1. ordered Zn₀.₅Cd₀.₅SnP₁.₅As₀.₅ (P1): DD-r²SCANH computed bandgap energy 1.2 eV
2. Sb2 Se5 Sn1 (P1), -0.8% (001) biaxial strain: HSE06+D3(BJ) computed bandgap energy 2.1 eV
3. ScAg2Al3 (P6/mmm), on the lattice of ScCu2Al3: HSE06 computed bandgap energy 0.0 eV
4. SrMg5N2Sb2 (I4/mmm): N12 (remark: doubtful: the gap is so narrow that the bands may be crossed or inverted) computed bandgap energy 0.0 eV
5. Pb5 Si3 (Amm2): TASK computed bandgap energy 0.0 eV
6. MgZn2SeTe2 (P3m1): SCAN0 computed bandgap energy 2.3 eV
7. C1 Te2 (Ibam): rVV10 (remark: doubtful: the gap is so narrow that the bands may be crossed or inverted) computed bandgap energy 0.1 eV
8. BaMgO2 (P3121): CAM-B3LYP computed bandgap energy 7.8 eV
9. ordered SbSeBr₀.₂₅Cl₀.₇₅ (P3m1): HSE03 computed bandgap energy 1.4 eV
10. AlB2-type ScB₂ (P6/mmm), uniaxially strained by +3% along [0001]: rVV10 computed bandgap energy 0.0 eV [observed: unstrained ScB2 (P6/mmm): band gap = 0 eV (a metal, no gap)]
11. Bi1 F2 O2 Y1 (P-4m2): HSE06 computed bandgap energy 3.3 eV
12. ordered In₀.₇₅Ga₀.₂₅As₀.₇₅Sb₀.₂₅ (R3m): HISS computed bandgap energy 0.7 eV